First-principles data

Calculations on an isolated pair of neutral He and Mo atoms (lowest electronic state found) with scalar-relativistic r²SCAN yield a highest occupied molecular orbital energy at a separation of 2.2 Å of -4.20 eV, a highest occupied molecular orbital energy at a separation of 2.4 Å of -4.40 eV, a highest occupied molecular orbital energy at a separation of 2.6 Å of -4.54 eV, a highest occupied molecular orbital energy at a separation of 2.8 Å of -4.64 eV and a highest occupied molecular orbital energy at a separation of 3 Å of -4.71 eV.
Calculations on an isolated pair of neutral Ar and Sr atoms (lowest electronic state found) with scalar-relativistic r²SCAN yield a highest occupied molecular orbital energy at a separation of 3.25 Å of -3.34 eV, a highest occupied molecular orbital energy at a separation of 3.5 Å of -3.40 eV, a highest occupied molecular orbital energy at a separation of 3.75 Å of -3.45 eV and a highest occupied molecular orbital energy at a separation of 4 Å of -3.49 eV.
With scalar-relativistic r²SCAN, we obtain for the Ti–Y pair (neutral atoms, isolated) (energetically lowest electronic state obtained) a highest occupied molecular orbital energy at a separation of 2 Å of -3.10 eV and a highest occupied molecular orbital energy at a separation of 2.2 Å of -2.90 eV.
Calculations on the Ag–Sn pair (neutral atoms, isolated) (energetically lowest electronic state obtained) with scalar-relativistic r²SCAN yield a highest occupied molecular orbital energy at a separation of 2.4 Å of -4.25 eV.
Calculations on a pair of neutral Bi atoms in vacuum (energetically lowest electronic state obtained) with scalar-relativistic r²SCAN yield a highest occupied molecular orbital energy at a separation of 0.45 Å of -2.99 eV, a highest occupied molecular orbital energy at a separation of 0.5 Å of -3.70 eV, a highest occupied molecular orbital energy at a separation of 0.6 Å of -3.97 eV, a highest occupied molecular orbital energy at a separation of 0.7 Å of -1.63 eV, a highest occupied molecular orbital energy at a separation of 0.8 Å of -1.23 eV and a highest occupied molecular orbital energy at a separation of 0.9 Å of -3.31 eV.
With scalar-relativistic r²SCAN, we obtain for the Li–Sc pair (neutral atoms, isolated) (energetically lowest electronic state obtained) a highest occupied molecular orbital energy at a separation of 2.2 Å of -3.35 eV and a highest occupied molecular orbital energy at a separation of 2.4 Å of -3.06 eV.
Calculations on an isolated pair of neutral Ne and S atoms (lowest electronic state found) with scalar-relativistic r²SCAN yield a highest occupied molecular orbital energy at a separation of 2.4 Å of -6.24 eV, a highest occupied molecular orbital energy at a separation of 2.6 Å of -6.30 eV and a highest occupied molecular orbital energy at a separation of 2.8 Å of -6.34 eV.
Calculations on the P–Os pair (neutral atoms, isolated) (energetically lowest electronic state obtained) with scalar-relativistic r²SCAN yield a highest occupied molecular orbital energy at a separation of 0.6 Å of -5.42 eV, a highest occupied molecular orbital energy at a separation of 0.7 Å of -5.64 eV, a highest occupied molecular orbital energy at a separation of 0.8 Å of -5.29 eV, a highest occupied molecular orbital energy at a separation of 0.9 Å of -4.35 eV, a highest occupied molecular orbital energy at a separation of 1 Å of -3.73 eV and a highest occupied molecular orbital energy at a separation of 1.1 Å of -4.14 eV.
Calculations on the Y–Xe pair (neutral atoms, isolated) (energetically lowest electronic state obtained) with scalar-relativistic r²SCAN yield a highest occupied molecular orbital energy at a separation of 1.4 Å of -3.51 eV, a highest occupied molecular orbital energy at a separation of 1.5 Å of -3.25 eV, a highest occupied molecular orbital energy at a separation of 1.6 Å of -3.10 eV, a highest occupied molecular orbital energy at a separation of 1.8 Å of -2.59 eV, a highest occupied molecular orbital energy at a separation of 2 Å of -2.50 eV and a highest occupied molecular orbital energy at a separation of 2.2 Å of -2.54 eV.
With scalar-relativistic r²SCAN, we obtain for the K–Tc pair (neutral atoms, isolated) (energetically lowest electronic state obtained) a highest occupied molecular orbital energy at a separation of 0.6 Å of -5.19 eV, a highest occupied molecular orbital energy at a separation of 0.7 Å of -5.29 eV, a highest occupied molecular orbital energy at a separation of 0.8 Å of -5.64 eV, a highest occupied molecular orbital energy at a separation of 0.9 Å of -5.13 eV, a highest occupied molecular orbital energy at a separation of 1 Å of -4.61 eV and a highest occupied molecular orbital energy at a separation of 1.1 Å of -5.02 eV.
With scalar-relativistic r²SCAN, we obtain for an isolated pair of neutral Ca and Au atoms (lowest electronic state found) a highest occupied molecular orbital energy at a separation of 1.3 Å of -2.73 eV, a highest occupied molecular orbital energy at a separation of 1.4 Å of -2.62 eV, a highest occupied molecular orbital energy at a separation of 1.5 Å of -2.50 eV, a highest occupied molecular orbital energy at a separation of 1.6 Å of -2.86 eV, a highest occupied molecular orbital energy at a separation of 1.8 Å of -2.99 eV and a highest occupied molecular orbital energy at a separation of 2 Å of -3.14 eV.
With scalar-relativistic r²SCAN, we obtain for the N–Au pair (neutral atoms, isolated) (energetically lowest electronic state obtained) a highest occupied molecular orbital energy at a separation of 0.2 Å of -6.62 eV, a highest occupied molecular orbital energy at a separation of 0.25 Å of -6.55 eV, a highest occupied molecular orbital energy at a separation of 0.3 Å of -6.07 eV, a highest occupied molecular orbital energy at a separation of 0.35 Å of -5.73 eV, a highest occupied molecular orbital energy at a separation of 0.4 Å of -5.57 eV and a highest occupied molecular orbital energy at a separation of 0.45 Å of -5.16 eV.
With scalar-relativistic r²SCAN, we obtain for the Zn–I pair (neutral atoms, isolated) (energetically lowest electronic state obtained) a highest occupied molecular orbital energy at a separation of 1.3 Å of -3.71 eV, a highest occupied molecular orbital energy at a separation of 1.4 Å of -3.99 eV, a highest occupied molecular orbital energy at a separation of 1.5 Å of -4.22 eV, a highest occupied molecular orbital energy at a separation of 1.6 Å of -4.42 eV, a highest occupied molecular orbital energy at a separation of 1.8 Å of -4.77 eV and a highest occupied molecular orbital energy at a separation of 2 Å of -5.10 eV.
With scalar-relativistic r²SCAN, we obtain for an isolated pair of neutral P and Pd atoms (lowest electronic state found) a highest occupied molecular orbital energy at a separation of 2 Å of -5.13 eV.
With scalar-relativistic r²SCAN, we obtain for an isolated pair of neutral Te and La atoms (lowest electronic state found) a highest occupied molecular orbital energy at a separation of 0.35 Å of -3.88 eV, a highest occupied molecular orbital energy at a separation of 0.4 Å of -3.24 eV, a highest occupied molecular orbital energy at a separation of 0.45 Å of -4.30 eV, a highest occupied molecular orbital energy at a separation of 0.5 Å of -6.49 eV, a highest occupied molecular orbital energy at a separation of 0.6 Å of -5.81 eV and a highest occupied molecular orbital energy at a separation of 0.7 Å of -4.68 eV.
Calculations on the Ti–W pair (neutral atoms, isolated) (energetically lowest electronic state obtained) with scalar-relativistic r²SCAN yield a highest occupied molecular orbital energy at a separation of 0.7 Å of -4.52 eV, a highest occupied molecular orbital energy at a separation of 0.8 Å of -5.33 eV, a highest occupied molecular orbital energy at a separation of 0.9 Å of -5.67 eV, a highest occupied molecular orbital energy at a separation of 1 Å of -5.23 eV, a highest occupied molecular orbital energy at a separation of 1.1 Å of -4.96 eV and a highest occupied molecular orbital energy at a separation of 1.2 Å of -3.92 eV.
With scalar-relativistic r²SCAN, we obtain for an isolated pair of neutral Mn and Rh atoms (lowest electronic state found) a highest occupied molecular orbital energy at a separation of 2 Å of -4.26 eV.
With scalar-relativistic r²SCAN, we obtain for an isolated pair of neutral S and As atoms (lowest electronic state found) a highest occupied molecular orbital energy at a separation of 1.1 Å of -2.58 eV, a highest occupied molecular orbital energy at a separation of 1.2 Å of -2.72 eV, a highest occupied molecular orbital energy at a separation of 1.3 Å of -2.92 eV, a highest occupied molecular orbital energy at a separation of 1.4 Å of -3.16 eV, a highest occupied molecular orbital energy at a separation of 1.5 Å of -3.43 eV and a highest occupied molecular orbital energy at a separation of 1.6 Å of -3.71 eV.
With scalar-relativistic r²SCAN, we obtain for the He–Ta pair (neutral atoms, isolated) (energetically lowest electronic state obtained) a highest occupied molecular orbital energy at a separation of 0.8 Å of -4.23 eV, a highest occupied molecular orbital energy at a separation of 0.9 Å of -4.16 eV, a highest occupied molecular orbital energy at a separation of 1 Å of -4.15 eV, a highest occupied molecular orbital energy at a separation of 1.1 Å of -4.18 eV, a highest occupied molecular orbital energy at a separation of 1.2 Å of -4.23 eV and a highest occupied molecular orbital energy at a separation of 1.3 Å of -4.26 eV.
Calculations on the Al–Rb pair (neutral atoms, isolated) (energetically lowest electronic state obtained) with scalar-relativistic r²SCAN yield a highest occupied molecular orbital energy at a separation of 1.8 Å of -3.09 eV, a highest occupied molecular orbital energy at a separation of 2 Å of -2.98 eV, a highest occupied molecular orbital energy at a separation of 2.2 Å of -2.86 eV, a highest occupied molecular orbital energy at a separation of 2.4 Å of -2.74 eV, a highest occupied molecular orbital energy at a separation of 2.6 Å of -2.63 eV and a highest occupied molecular orbital energy at a separation of 2.8 Å of -2.52 eV.
With scalar-relativistic r²SCAN, we obtain for the Kr–Sr pair (neutral atoms, isolated) (energetically lowest electronic state obtained) a highest occupied molecular orbital energy at a separation of 1.3 Å of -2.61 eV, a highest occupied molecular orbital energy at a separation of 1.4 Å of -3.59 eV, a highest occupied molecular orbital energy at a separation of 1.5 Å of -3.35 eV, a highest occupied molecular orbital energy at a separation of 1.6 Å of -3.19 eV, a highest occupied molecular orbital energy at a separation of 1.8 Å of -3.06 eV and a highest occupied molecular orbital energy at a separation of 2 Å of -3.05 eV.
Calculations on the C–Pb pair (neutral atoms, isolated) (energetically lowest electronic state obtained) with scalar-relativistic r²SCAN yield a highest occupied molecular orbital energy at a separation of 0.2 Å of -2.94 eV, a highest occupied molecular orbital energy at a separation of 0.25 Å of -3.13 eV, a highest occupied molecular orbital energy at a separation of 0.3 Å of -4.31 eV, a highest occupied molecular orbital energy at a separation of 0.35 Å of -5.17 eV, a highest occupied molecular orbital energy at a separation of 0.4 Å of -5.45 eV and a highest occupied molecular orbital energy at a separation of 0.45 Å of -5.92 eV.
Calculations on an isolated pair of neutral Ga and Nb atoms (lowest electronic state found) with scalar-relativistic r²SCAN yield a highest occupied molecular orbital energy at a separation of 1.3 Å of -3.90 eV, a highest occupied molecular orbital energy at a separation of 1.4 Å of -3.59 eV, a highest occupied molecular orbital energy at a separation of 1.5 Å of -4.05 eV, a highest occupied molecular orbital energy at a separation of 1.6 Å of -4.07 eV, a highest occupied molecular orbital energy at a separation of 1.8 Å of -4.10 eV and a highest occupied molecular orbital energy at a separation of 2 Å of -3.97 eV.
Calculations on the Mg–Ru pair (neutral atoms, isolated) (energetically lowest electronic state obtained) with scalar-relativistic r²SCAN yield a highest occupied molecular orbital energy at a separation of 0.5 Å of -5.39 eV, a highest occupied molecular orbital energy at a separation of 0.6 Å of -4.84 eV, a highest occupied molecular orbital energy at a separation of 0.7 Å of -5.36 eV, a highest occupied molecular orbital energy at a separation of 0.8 Å of -4.12 eV, a highest occupied molecular orbital energy at a separation of 0.9 Å of -3.56 eV and a highest occupied molecular orbital energy at a separation of 1 Å of -4.41 eV.
With scalar-relativistic r²SCAN, we obtain for the Co–Zr pair (neutral atoms, isolated) (energetically lowest electronic state obtained) a highest occupied molecular orbital energy at a separation of 0.6 Å of -3.06 eV, a highest occupied molecular orbital energy at a separation of 0.7 Å of -3.00 eV, a highest occupied molecular orbital energy at a separation of 0.8 Å of -2.92 eV, a highest occupied molecular orbital energy at a separation of 0.9 Å of -3.01 eV, a highest occupied molecular orbital energy at a separation of 1 Å of -3.13 eV and a highest occupied molecular orbital energy at a separation of 1.1 Å of -3.20 eV.
Calculations on the V–Au pair (neutral atoms, isolated) (energetically lowest electronic state obtained) with scalar-relativistic r²SCAN yield a highest occupied molecular orbital energy at a separation of 0.3 Å of -5.67 eV, a highest occupied molecular orbital energy at a separation of 0.35 Å of -5.55 eV, a highest occupied molecular orbital energy at a separation of 0.4 Å of -3.51 eV, a highest occupied molecular orbital energy at a separation of 0.45 Å of -3.37 eV, a highest occupied molecular orbital energy at a separation of 0.5 Å of -3.40 eV and a highest occupied molecular orbital energy at a separation of 0.6 Å of -3.99 eV.
With scalar-relativistic r²SCAN, we obtain for an isolated pair of neutral V and W atoms (lowest electronic state found) a highest occupied molecular orbital energy at a separation of 0.7 Å of -2.40 eV, a highest occupied molecular orbital energy at a separation of 0.8 Å of -2.88 eV, a highest occupied molecular orbital energy at a separation of 0.9 Å of -3.01 eV, a highest occupied molecular orbital energy at a separation of 1 Å of -3.03 eV, a highest occupied molecular orbital energy at a separation of 1.1 Å of -3.05 eV and a highest occupied molecular orbital energy at a separation of 1.2 Å of -3.15 eV.
Calculations on the Ca–Rb pair (neutral atoms, isolated) (energetically lowest electronic state obtained) with scalar-relativistic r²SCAN yield a highest occupied molecular orbital energy at a separation of 0.25 Å of -2.73 eV, a highest occupied molecular orbital energy at a separation of 0.3 Å of -2.63 eV, a highest occupied molecular orbital energy at a separation of 0.35 Å of -2.57 eV, a highest occupied molecular orbital energy at a separation of 0.4 Å of -2.95 eV, a highest occupied molecular orbital energy at a separation of 0.45 Å of -2.80 eV and a highest occupied molecular orbital energy at a separation of 0.5 Å of -2.74 eV.
With scalar-relativistic r²SCAN, we obtain for the N–Zr pair (neutral atoms, isolated) (energetically lowest electronic state obtained) a highest occupied molecular orbital energy at a separation of 0.15 Å of -4.87 eV, a highest occupied molecular orbital energy at a separation of 0.2 Å of -4.91 eV, a highest occupied molecular orbital energy at a separation of 0.25 Å of -4.63 eV, a highest occupied molecular orbital energy at a separation of 0.3 Å of -5.05 eV, a highest occupied molecular orbital energy at a separation of 0.35 Å of -4.77 eV and a highest occupied molecular orbital energy at a separation of 0.4 Å of -4.34 eV.
Calculations on the Se–Rb pair (neutral atoms, isolated) (energetically lowest electronic state obtained) with scalar-relativistic r²SCAN yield a highest occupied molecular orbital energy at a separation of 0.3 Å of -4.02 eV, a highest occupied molecular orbital energy at a separation of 0.35 Å of -3.68 eV, a highest occupied molecular orbital energy at a separation of 0.4 Å of -2.90 eV, a highest occupied molecular orbital energy at a separation of 0.45 Å of -3.37 eV, a highest occupied molecular orbital energy at a separation of 0.5 Å of -4.14 eV and a highest occupied molecular orbital energy at a separation of 0.6 Å of -3.40 eV.
Calculations on the Be–Pd pair (neutral atoms, isolated) (energetically lowest electronic state obtained) with scalar-relativistic r²SCAN yield a highest occupied molecular orbital energy at a separation of 1.5 Å of -5.55 eV and a highest occupied molecular orbital energy at a separation of 1.6 Å of -5.46 eV.
Calculations on an isolated pair of neutral Ni and Zr atoms (lowest electronic state found) with scalar-relativistic r²SCAN yield a highest occupied molecular orbital energy at a separation of 2 Å of -3.63 eV.